When K2NiO2 in No. 139 is calculated with LDA+U, the net magnetic moment is 0.4 μB per atom.
When the (001) surface of V2Pd5 in C2/c (10.4 Å film) is calculated with HSE06 hybrid DFT, the computed band gap is 0.0 eV.
When the SrAuP (11-20) surface in No. 194 (6.5 Å film) is calculated with sX-LDA, the computed smallest direct gap is 0.218 eV.
When TaNb4Mo5 in No. 123 is calculated with DFT (PBEsol), the density of states within about 0.2 eV of the Fermi level is 0.640 states/eV per atom, the shear modulus (Hill average) is 89.94 GPa, the Young's modulus (Hill average) is 239.5 GPa, the elastic constant C11 is 411.7 GPa, the elastic constant C12 is 148.7 GPa and the elastic constant C13 is 149.2 GPa.
We ran DFT-LDA on a (10-10) film of Hf2ZnC (about 8 Å thick (on the ordered crystal's own axes), with In for the outermost Zn) and found that its density of states within about 0.2 eV of the Fermi level is 0.643 states/eV per atom.
When the K2TeSe3 (001) surface in No. 14 (6.3 Å film) is calculated with r2SCAN meta-GGA, the ionization potential is 5.4 eV.
When a neutral missing lanthanum atom (v(La)) (20-fold site) in La3Ag2Al7 in No. 166 (48-atom cell, from the pure elements) is calculated with r2SCAN meta-GGA, the formation energy is 3.5 eV.
When the Rh8Sn (001) surface in No. 139 (5.8 Å film) is calculated with DFT (PBEsol), the work function is 5.0 eV.
We ran mTASK on MgAl2SnAs4 in I-42m and found that its hole mass (harmonic mean over directions) is 0.318 m_e.
We ran HSE06 hybrid DFT on KNaCuS2 in No. 36 and found that its density of states within about 0.4 eV of the Fermi level is 0.345 states/eV per atom.
When Ga3BP4 in Amm2 is calculated with r²SCAN-L, the mean electron effective mass is 0.33 electron masses.
We ran HSEsol on a two-dimensional (2D) nanosheet of NbTeSeI2 in No. 12 (2 layers) and found that its computed smallest direct gap is 1.726 eV.